Computed values

crystal  space group  method  electrons per atom (filled shells, Ag 4d)  band centre from the valence band top (filled shells, Ag 4d) [eV]  electrons per atom (filled shells, Mn 3d)  band centre from the valence band top (filled shells, Mn 3d) [eV]  electrons per atom (filled shells, Sc 3d)  electrons per atom (filled shells, S 3p)
Ag3MnSc3S8  R-3m  r²SCAN  9.9  -2.88  5.2  -3.61  1.6  4.8